Crystal	Case	Theory	Remark	Result
amorphous HfO2 with 6.7 OH per 100 Å² of surface	reaction O-[C6H12BO2]* + Hf(NMe2)4 → O-Hf(NMe2)3* + [C6H12BO2]NMe2 (Hf(NMe2)4 = tetrakis(dimethylamido)hafnium) at a full inhibitor layer of pinacolborane (bound by HBpin + H* → BC6H12O2* + H2; 3.3 per nm²), less one molecule per cell,, 1.19 nm² cell, gas at 10 Pa	transition-state theory on rev-vdW-DF2//r2SCAN+rVV10	not checked against measurements; from a constrained structure, not a true saddle; one patch of a glass that a learned potential made; the true top may be higher; with estimated vibrations	Arrhenius activation energy of the reaction from the adsorbed state (250 °C) 1.79 eV; log10 of the rate constant of the reaction from the adsorbed state in s⁻¹ (250 °C) -9.8; log10 of the reverse rate constant in s⁻¹ (250 °C) 9.8; log10 of the reaction probability per collision (250 °C) -22.0
Ru(cymene)(chd)-dosed a-SiO2, 4.1 OH/nm², i.e. O-H* + Ru(cymene)(chd) → O-Ru(cymene)(chd·H)*	reaction Ru(cymene)(chd·H)* + H2 → RuH(cymene)(chd·H)* + H* (with that H on an atom that held the fragment), 1.45 nm² cell, gas at 10 Pa	transition-state theory on ωB97M-V//r2SCAN+rVV10	not checked against measurements; a lower path may exist; one patch of a glass that a learned potential made; the precursor's own reaction is doubtful; the slab has a lower form	Arrhenius activation energy of the reaction from the adsorbed state (250 °C) 1.20 eV; log10 of the rate constant of the reaction from the adsorbed state in s⁻¹ (250 °C) -1.7; log10 of the forward rate per site in s⁻¹, ignoring the reverse reaction (250 °C) -7.7
clean (110) facet of W	reaction MoOCl4 → MoOCl3* + Cl* at a full inhibitor layer of butanethiol (bound by BuSH → C4H9S* + ½ H2; 6.1 per nm²), less one molecule per cell,, 1.48 nm² cell, gas at 10 Pa	transition-state theory on rev-vdW-DF2//r2SCAN+rVV10	not checked against measurements; from a constrained structure, not a true saddle; other bonds change too; the inhibitors move aside, over an unknown barrier; the reference layer relaxed to a lower form; with estimated vibrations	Arrhenius activation energy of the reaction from the adsorbed state (400 °C) 0.14 eV; log10 of the rate constant of the reaction from the adsorbed state in s⁻¹ (400 °C) 12.2; log10 of the reverse rate constant in s⁻¹ (400 °C) 8.5; log10 of the forward rate per site in s⁻¹, ignoring the reverse reaction (400 °C) 4.1